Q: What does PBEsol give for the (100) surface of FeCo8 (I4/mmm) (11.1 Å film)?
A: The net magnetic moment μ is 1.76 μB per atom.

Q: What does BLYP give for Zn₂Co₃Nb₂ (R-3m)?
A: The net magnetic moment μ is 0.12 μB per atom.

Q: What does PBEsol give for Mg2MnNi3 (P63/mmc)?
A: The net magnetic moment μ is 0.61 μB per atom.

Task: estimate the LDA result for Co₄IrTi (F-43m).
Answer: net magnetic moment μ 1.00 μB per atom